We ran r2SCAN on P solute in (001)-oriented Si (+3.5% strain) in contact with H at Δμ = −0.04 eV and found that its surface free energy γ_s is 0.298 J/m2, its averaged surface stress is 0.119 N/m, its distance to the nearest phase transition is 0.18 eV and its E_seg is -0.314 eV.